Calculated properties

## Al8SbAs7 (F-43m)
DFT-HSE06 results
magnetic moment: 0.00 μB/atom

## Li4MgAu (P6/mmm)
DFT-r2SCAN results
resistivity at 300 K: 15.7 μΩ cm

## Pr₄GaSe₃ (#166)
DFT-r2SCAN results
remark: 4f moments left out
magnetic moment: 0.00 μB/atom

## Sr6N3ClF2 (P-3m1)
DFT-r2SCAN results
magnetic moment: 0.00 μB/atom

## Sr₃Nb₂O₈ (#166)
DFT-r2SCAN results
density: 4.70 g/cm³
energy above competing phases: 62 meV/atom
cohesive energy: 6.29 eV/atom

## Sc₃MgC₄ (#71)
DFT-r2SCAN results
formation energy: -0.46 eV/atom

## Mn₃Fe₃Ga₂ (#115)
DFT-r2SCAN results
bulk modulus: 115 GPa

## BaWN₃ (#14)
DFT-r2SCAN results
shear modulus: 34 GPa
Young's modulus: 87 GPa